- Pt5Au (P4/mmm): r2SCAN density ρ 20.74 g/cc, mean nearest-neighbour distance 2.780 Å, lattice parameter along the a axis 2.801 Å, c 11.96 Å, mean Au-site bond distance (CN = 12) 2.852 Å
- Sc5Ge3 (P63/mcm), -3% biaxial strain in the (0001) plane: r²SCAN+SOC average volume per atom 19.2 A^3/atom
- monoclinic Cu3YLa2O6 (No. 12), (001) plane strained biaxially by -1.5%: HSE06 theoretical direct gap Eg,dir 3.969 eV
- Hf2Zr6ON (Fm-3m), +1% uniaxial strain along [110]: r2SCAN electronic density of states near the Fermi level (within about 0.2 eV) 0.777 states/eV per atom, E_strain 1.110 meV atom⁻¹, applied uniaxial stress (σ > 0 for tension) 1.936 GPa
- rhombohedral PbCdCl6 (No. 148): GLLB-SC theoretical direct gap Eg,dir 2.531 eV
- monoclinic ZnBe2Se3 (No. 9): HSE06 ΔHf -0.90 eV per atom
- Cd2Hg2Se3S (Pm): r2SCAN theoretical band gap 0.20 eV
- rhombohedral NiO (nickel(II) oxide) (No. 166), +1.5% uniaxial deformation along [1-100]: PBEsol+U net magnetic moment μ 0.00 μ_B/atom
- orthorhombic CoAg2Mo (No. 63): PBEsol density ρ 10.40 g/cc, mean nearest-neighbour distance 2.509 Å, lattice parameter along the a axis 5.135 Å, lattice parameter b 10.70 Å, c 4.310 Å, mean Ag-site bond distance (CN = 12) 2.802 Å
- HfTi5Sn4 (P4/m), +1.5% biaxial strain in the (001) plane, other dimensions held: LDA electronic density of states near the Fermi level (within about 0.2 eV) 1.028 states/eV per atom
- C6H8N3S5Re (P-1): rVV10 electron band mass 3.21 mₑ
- tetragonal Ir2Mo5Ti (No. 115): r2SCAN electronic density of states near the Fermi level (within about 0.2 eV) 0.932 states/eV per atom
- trigonal Hf4Se7Te (No. 156), -4.5% (0001) biaxial strain, out-of-plane dimension fixed: TASK electronic density of states near the Fermi level (within about 0.4 eV) 0.129 states/eV per atom
- rhombohedral Ga4PdRu3 (No. 166): SevenNet-l3i5 (machine-learned potential) ΔHf -0.39 eV per atom
- tetragonal Fe5Ta4Sc (No. 123): MACE-MPA-0 (machine-learned potential) incompressibility 179 GPa
- monoclinic C5H5Cl3Ti (No. 11), at 1.5 gigapascals: DD-RSH-CAM theoretical direct gap Eg,dir 5.381 eV
- tetragonal In2PAs (No. 115): PET-OMAD-S+D3(BJ) (machine-learned potential) average volume per atom 26.0 A^3/atom
- tetragonal In3Ni2Co2Hf (No. 115): PBEsol electronic density of states near the Fermi level (within about 0.2 eV) 0.812 states/eV per atom, spin polarisation near the Fermi level -16.12 %, largest on-site spin moment 0.403 Bohr magnetons
- tetragonal Cu2Ag3F7 (No. 139), at 16 gigapascals: r2SCAN lattice parameter along the a axis 3.771 Å, c 19.14 Å, density ρ 7.121 g/cc, mean nearest-neighbour distance 2.009 Å, mean Cu-site bond distance (CN = 6) 1.905 Å
- hexagonal TaSrB4 (No. 191): MACE-MPA-0 (machine-learned potential) arithmetic mean of the Voigt and Reuss shear moduli 153.8 GPa, Young's modulus E in the Hill approximation 360.4 GPa, c11 390.6 GPa, c12 71.11 GPa, c13 85.58 GPa, c33 380.4 GPa
- orthorhombic Sn3GeSi2 (No. 20): PET-OMat-S (machine-learned potential) average volume per atom 28.7 A^3/atom
- monoclinic Ti3C2O (No. 12): PBEsol+DMFT theoretical band gap 0.00 eV
- Ge3TeSeS4, sheet: r2SCAN directionally averaged hole effective mass (harmonic mean) 0.404 mₑ
- TiB12 (Fm-3m), on the lattice of HfB12: LDA electronic density of states near the Fermi level (within about 0.4 eV) 0.147 states/eV per atom